Computed values

- Sc4Zr5 in P6/mmm: r2SCAN rigidity modulus 51 GPa, Young's modulus 125 GPa
- Al2MgN4Si in Pmn2_1: HSE06 net magnetization 0.0 μB per atom
- Li6Zn5Mo11N22 in P3m1: r2SCAN+rVV10 transparency bandwidth above the lowest plasmon energy 0.00 eV, width of the energy window where the principal components of Re ε differ in sign 0.61 eV, chroma 4, color coordinate L* 65, red–green coordinate a* -2, colour coordinate b* -4
- Rb4KTlCd2Ga2Se8 in P21: HSE06 net magnetization 0.0 μB per atom
- Cu37Ga9Si6 in R3m: PBEsol V/N 12 Å³ per atom
- CHf6O in P-31c: r2SCAN formation enthalpy -1.0 eV/atom
- GeLiMg4Pd4Sb3 in R3m: r2SCAN+rVV10 rigidity modulus 35 GPa, Young's modulus 93 GPa
- Bi2Pt2O7 in Fd-3m: r2SCAN rigidity modulus 83 GPa, Young's modulus 218 GPa